Calculated properties

We ran DFT (LDA) on CaMoS<sub>4</sub> [I4<sub>1</sub>/a] and found that its elastic stiffness coefficient c<sub>13</sub> is 38.92 GPa, its elastic stiffness coefficient c<sub>33</sub> is 61.51 GPa, its elastic stiffness coefficient c<sub>44</sub> is 13.16 GPa, its Voigt-Reuss-Hill Poisson ratio ν<sub>VRH</sub> is 0.371, its aggregate compressional wave velocity V<sub>P</sub> is 4.556 km s⁻¹ and its v<sub>t</sub> (polycrystal) is 2.060 km s⁻¹.

We ran DFT (r2SCAN) on ScGaAlN3 [Imm2] (+1.5% uniaxial strain along [010], other dimensions held) and found that its elastic strain energy is 2.141 meV atom⁻¹ and its uniaxial stress σ (positive in tension) is 4.873 GPa.

When Al<sub>2</sub>BaGaSi [I4mm] is calculated with hybrid DFT (HSE06), the calculated electronic band gap is 0.00 eV.

We ran PET-OMAD-S (machine-learned potential) on BiN<sub>3</sub>Nb<sub>3</sub>Ta [Cm] and found that its bulk modulus K is 141 GPa.

We ran DFT-PBEsol on CuGaMg [P-62m] and found that its enthalpy of formation is -0.16 eV per atom.

When AsBiSr<sub>3</sub> [Pmmn] is calculated with SCAN+rVV10, the mean atomic volume is 35.9 Å³ per atom.

We ran DD-RSH-CAM on Pb<sub>2</sub>Pt<sub>3</sub>SiTi<sub>3</sub> [P3m1] (same cell size and shape as Ti<sub>3</sub>Pt<sub>3</sub>Ge<sub>2</sub>Si) and found that its calculated direct band gap is 1.567 eV.

We ran SevenNet-l3i5 (machine-learned potential) on AgPdZr<sub>4</sub> [Cmmm] (remark: without LO-TO splitting) and found that its highest Γ-point phonon frequency is 186 1/cm.

We ran DFT-PBEsol on AuCuPdZn [Pmmm] and found that its lowest optical-branch frequency at the BZ center (negative for an imaginary mode) is 107.0 1/cm, its electron-phonon coupling constant λ is 0.143 and its electronic MFP λ<sub>e</sub> (T = 300 K) is 31.64 nm.

We ran mBEEF on AgAuCa<sub>2</sub>P<sub>2</sub> [C2/m] (remark: doubtful: it includes the strain energy of another functional's geometry) and found that its enthalpy of formation is -0.91 eV per atom.

We ran DFT-PBEsol on Ir3Zn [P4/mmm] and found that its lowest optical-branch frequency at the BZ center (negative for an imaginary mode) is 105.2 1/cm, its basal-plane resistivity due to electron-phonon scattering at room temperature is 6.808 μΩ cm, its phonon resistivity ρ<sub>ph</sub> parallel to c at room temperature is 9.792 μΩ cm, its electron-phonon coupling constant λ is 0.294 and its electronic MFP λ<sub>e</sub> (T = 300 K) is 9.696 nm.

When B2 NiAl [Pm-3m] (+1.5% shear strain between [110] and [001]) is calculated with DFT-PBEsol (remark: without LO-TO splitting), the highest Γ-point phonon frequency is 314 1/cm.

We ran PET-OMat-S (machine-learned potential) on IrRu [I4<sub>1</sub>/amd] and found that its enthalpy of formation is -0.02 eV per atom.

When CaIr<sub>4</sub>Y [F-43m] is calculated with DFT (r2SCAN), the length of lattice vector a is 7.532 angstrom, the ρ<sub>calc</sub> is 13.96 g/cm3 and the mean NN distance is 2.815 angstrom.

We ran hybrid DFT (HSE06) on AlGa<sub>7</sub>Sb<sub>8</sub> [R3m] and found that its calculated direct band gap is 0.821 eV.

We ran DFT (r2SCAN) on Sr2IrGe [Amm2] and found that its electron-phonon coupling constant λ is 0.327 and its electronic MFP λ<sub>e</sub> (T = 300 K) is 6.776 nm.

When Li<sub>2</sub>PdSb [F-43m] is calculated with SCAN, the enthalpy of formation is -0.73 eV per atom.

When MgSiZn [P-62m] is calculated with r2SCAN-L, the mean atomic volume is 16.6 Å³ per atom.

We ran DFT (LDA) on Sr2TlInBr6 [R3] and found that its calculated electronic band gap is 3.41 eV.

We ran DFT (LDA) on CsRbGeCl4 [I4mm] and found that its hole eff. mass (directional harmonic avg.) is 0.147 m_0, its isotropic shear modulus μ (Hill approximation) is 10.89 GPa, its isotropic Young's modulus in the Voigt–Reuss–Hill (VRH) scheme is 28.73 GPa, its elastic stiffness coefficient c<sub>11</sub> is 58.11 GPa, its elastic stiffness coefficient c<sub>12</sub> is 8.28 GPa and its elastic stiffness coefficient c<sub>13</sub> is 13.04 GPa.

When As<sub>2</sub>Ca [C2/m] is calculated with hybrid DFT (HSE06) (remark: doubtful: it includes the strain energy of another functional's geometry), the enthalpy of formation is -0.70 eV per atom.

When Ag<sub>2</sub>MgSrZn<sub>2</sub> [P-3m1] is calculated with DFT (r2SCAN), the c-axis resistivity–mean free path product is 24.16 10⁻¹⁶ Ω m².

When AgLaO<sub>3</sub> [Ama2] is calculated with DFT (r2SCAN), the mean high-frequency relative permittivity is 6.031 and the long-wavelength index of refraction (isotropic average) is 2.456.

When Al<sub>2</sub>HfIn<sub>2</sub>V<sub>2</sub> [Imm2] is calculated with DFT-PBEsol, the enthalpy of formation is -0.09 eV per atom.

When AlIn<sub>2</sub>N<sub>4</sub>Sc [Cm] is calculated with DFT-PBEsol, the lowest optical-branch frequency at the BZ center (negative for an imaginary mode) is 133.7 1/cm, the mean high-frequency relative permittivity is 8.548 and the long-wavelength index of refraction (isotropic average) is 2.924.

We ran r2SCAN+D3(BJ) on Al<sub>2</sub>BaO<sub>6</sub>Sn [P-3m1] and found that its calculated electronic band gap is 1.81 eV.

We ran hybrid DFT (HSE06) on LiRbS [F-43m] and found that its calculated electronic band gap is 3.27 eV.

We ran DFT-PBEsol on CaBi2ZrO6 [R3] and found that its isotropic shear modulus μ (Hill approximation) is 30.92 GPa, its isotropic Young's modulus in the Voigt–Reuss–Hill (VRH) scheme is 83.32 GPa, its elastic stiffness coefficient c<sub>11</sub> is 163.6 GPa, its elastic stiffness coefficient c<sub>12</sub> is 111.8 GPa and its elastic stiffness coefficient c<sub>13</sub> is 52.70 GPa.

When As<sub>4</sub>CdGa<sub>2</sub>Ge [I-42m] is calculated with DFT (LDA), the enthalpy of formation is -0.19 eV per atom.

We ran DFT (LDA) on Rb2NaRhF6 [Fm-3m] (remark: doubtful) and found that its hole eff. mass (directional harmonic avg.) is 5.987 m_0.

We ran PET-OMat-S (machine-learned potential) on Rh<sub>2</sub>Sc<sub>3</sub> [P-3m1] (remark: without LO-TO splitting) and found that its highest Γ-point phonon frequency is 224 1/cm.

When Cu<sub>2</sub>GeSSeTe [P2<sub>1</sub>] is calculated with DFT (r2SCAN) (remark: doubtful: the gap is so narrow that the bands may be inverted), the CBM effective mass is 0.08 m_0.